First-principles data

When monoclinic Al1 As6 Ga5 (space group #8) is calculated with vdW-DF-cx, the direction-averaged hole mass m<sub>h</sub> (harmonic mean) is 0.110 m₀.